First-principles data

Li2VAlO4, (100) film, about 10 Å thick (on the ordered crystal's own axes), with Co for the outermost V | r2SCAN | magnetic moment per atom 0.25 μB/atom
SnMgTiTe4 (space group R3m), sheet, 1 layer | rev-vdW-DF2 | magnetic moment per atom 0.07 μB/atom
FeSi-type MnSi, (001) slab, t_film = 6.8 Å | PBE | magnetic moment per atom 0.87 μB/atom
Co1 S2 (space group No. 205), (001) slab, t_film = 5.4 Å | HSEsol | magnetic moment per atom 0.33 μB/atom
Cr1 Cu1 S2 (space group No. 160), (11-20) slab, t_film = 3.5 Å | SCAN | magnetic moment per atom 0.75 μB/atom
Au2 Ti1 (space group No. 139), (001) slab, t_film = 8.5 Å | WC | magnetic moment per atom 0.06 μB/atom
Bi1 Mn1 (space group No. 194) | PBE | magnetic moment per atom 1.73 μB/atom [expt.: saturation moment per atom 1.92 μB (NiAs type, low-temperature phase)]
S4 V1 Zr1, isolated sheet | PW91 | magnetic moment per atom 0.17 μB/atom
Nb1 O4 V1 (space group No. 14) | PBEsol | magnetic moment per atom 0.33 μB/atom
Cu1 Ni2 (space group No. 164), (11-20) slab, t_film = 6.3 Å | PBE | magnetic moment per atom 0.41 μB/atom
NaCl-type HoBi | PBE | magnetic moment per atom 1.94 μB/atom
Cu1 Mn1 Zn2 (space group No. 123), (110) slab, t_film = 7.7 Å | PBE | magnetic moment per atom 0.80 μB/atom
Co1 Fe2 Mn1 (space group No. 99), (110) slab, t_film = 6.0 Å | PBE (remark: doubtful) | magnetic moment per atom 2.29 μB/atom
Fe1 Mn1 P2 Te6 (space group No. 146) | LDA (remark: doubtful) | magnetic moment per atom 0.20 μB/atom
L21 MnAu2Al, (110) slab, t_film = 8.9 Å | PBEsol | magnetic moment per atom 1.01 μB/atom
Mn1 Te1 (space group No. 194) | LDA (remark: not the ground state) | magnetic moment per atom 1.67 μB/atom
RuCoGeSi, (100) film, about 14 Å thick (on the ordered crystal's own axes) | r2SCAN | magnetic moment per atom 0.17 μB/atom
Co1 Cu1 Pt1 (space group No. 156) | r2SCAN | magnetic moment per atom 0.72 μB/atom
As1 Fe1 Na1, (100)-oriented film, film thickness ~8 Å, plane indexed on the ordered lattice, Ga replacing the outermost As atoms | r2SCAN | magnetic moment per atom 0.83 μB/atom
B2 NiMn (space group No. 221), (110) slab, t_film = 4.1 Å | PBEsol | magnetic moment per atom 2.24 μB/atom
Co1 Ni2 (space group No. 12), (100) slab, t_film = 6.0 Å | PBEsol | magnetic moment per atom 1.01 μB/atom
Cd1 Mn3 Te4 (space group No. 164), (10-10) slab, t_film = 11.0 Å | PBE (remark: not the ground state) | magnetic moment per atom 1.58 μB/atom
Se8 Ta3 V1 (space group No. 12), isolated sheet, 1-layer slab | PBE+D3(BJ) | magnetic moment per atom 0.06 μB/atom
Ga3 O6 Ti1 (space group No. 146) | RPBE | magnetic moment per atom 0.10 μB/atom
Fe1 Ni6 Pt1 (space group No. 225) | LDA | magnetic moment per atom 0.86 μB/atom
Cr1 Si1 Te3 (space group No. 148), isolated sheet, 2-layer slab | WC | magnetic moment per atom 0.60 μB/atom
Cr2 Mo1 S6 (space group No. 12) | PBE+D3(BJ) | magnetic moment per atom 0.26 μB/atom
L10 FeNi, (110) slab, t_film = 7.0 Å | PBE | magnetic moment per atom 1.73 μB/atom
Co1 Fe1 (space group No. 65), (010) slab, t_film = 4.0 Å | RPBE | magnetic moment per atom 2.28 μB/atom
Co2 Pd1 (space group No. 164), (11-20) slab, t_film = 5.1 Å | LDA | magnetic moment per atom 1.30 μB/atom
CoCu (space group P-6m2), (11-20) surface, 6.1 Å film | LDA | magnetic moment per atom 0.80 μB/atom
Co3 Cu3 Sn2 (space group No. 25) | PBEsol | magnetic moment per atom 0.30 μB/atom